formula & symmetry & case & functional & remark & valence band maximum below the vacuum level [eV] & experiment \\
\hline
LaOH & F-43m, no. 216 & (110) slab, thickness t = 9.9 Å & r2SCAN meta-GGA & - & 4.48 & - \\
ordered In$_{0.5}$Ga$_{0.5}$Sb & Pmn2$_{1}$, no. 31 & (010) slab, thickness t = 18.0 Å & HSE06 hybrid DFT & - & 4.73 & - \\
ordered Ga$_{0.2}$Al$_{0.8}$As & I-4m2, no. 119 & (100) slab, thickness t = 4.0 Å & DFT-LDA & - & 5.65 & - \\
BeAs2 & P21/c & (001) surface, 11.0 Å film & optB86b-vdW & - & 5.26 & - \\
Al$_{2}$O$_{3}$ & P2$_{1}$/c, no. 14 & (001) slab, thickness t = 10.1 Å & DFT (PBEsol) & - & 7.44 & - \\
Ga$_{3}$AlBAs$_{5}$ & Cm, no. 8 & (010) slab, thickness t = 5.8 Å & WC & - & 5.13 & - \\
BiAlTe$_{3}$ & P2$_{1}$/m, no. 11 & (010) slab, thickness t = 12.4 Å & r2SCAN meta-GGA & - & 5.31 & - \\
In2AlAs2Sb & Cm & (010) surface, 6.5 Å film & DFT (PBEsol) & - & 4.91 & - \\
MgHg3ZnTe5 & R3m & (11-20) surface, 4.5 Å film & WC & - & 5.37 & - \\
SbPS$_{4}$ & C222$_{1}$, no. 20 & (110) slab, thickness t = 5.4 Å & HSE06 hybrid DFT & - & 6.60 & - \\
InGa$_{2}$BAs$_{4}$ & R3m, no. 160 & (11-20) slab, thickness t = 5.9 Å & HSE03 & - & 4.86 & - \\
Bi$_{5}$SbSe$_{3}$Te$_{6}$ & Cm, no. 8 & 2D sheet, layer count 2 & SCAN+rVV10 & doubtful & 5.41 & - \\
ordered Cd$_{0.5}$Hg$_{0.5}$S$_{0.5}$Se$_{0.5}$ & Pmn2$_{1}$, no. 31 & (100) slab, thickness t = 6.3 Å & r2SCAN meta-GGA & - & 6.04 & - \\
AlBN$_{2}$ & R3m, no. 160 & (11-20) slab, thickness t = 8.5 Å & sX-LDA & - & 5.88 & - \\
SrScAgSSe$_{2}$ & Cmcm, no. 63 & (110) slab, thickness t = 7.7 Å & MS1 & - & 4.94 & - \\
TlCdSbBr$_{6}$ & P312, no. 149 & (11-20) slab, thickness t = 7.1 Å & HSE06 hybrid DFT & - & 7.44 & - \\
HfTeH$_{2}$ & R3m, no. 160 & (11-20) slab, thickness t = 7.1 Å & LAK & - & 5.06 & - \\
CdTe & Pbca, no. 61 & (010) slab, thickness t = 9.2 Å & HSE06 hybrid DFT & - & 5.94 & CdTe (F-43m): ionisation energy = 5.8 eV \\
ordered Ge$_{0.5}$Si$_{2.5}$C & P3m1, no. 156 & (11-20) slab, thickness t = 8.4 Å & BLYP & - & 4.29 & - \\
Tl$_{5}$BiSe$_{4}$ & C2/m, no. 12 & (010) slab, thickness t = 8.6 Å & SCAN+rVV10 & - & 4.84 & - \\
TeAsCl & P63mc & sheet, 2 layers & mBEEF & doubtful & 7.49 & - \\
HgSbP & P3m1, no. 156 & (11-20) slab, thickness t = 3.8 Å & DFT (PBEsol) & - & 4.66 & - \\
ZnBi2O6 & P-31m & (11-20) surface, 10.9 Å film & DFT (PBEsol) & - & 7.70 & - \\
InAl4AsSb4 & R3m & (11-20) surface, 8.7 Å film & DFT-LDA & - & 5.07 & - \\